Computed values

Mn2ClF3 [Imm2, no. 44] by r2SCAN+U → net magnetic moment μ 0.00 μB per atom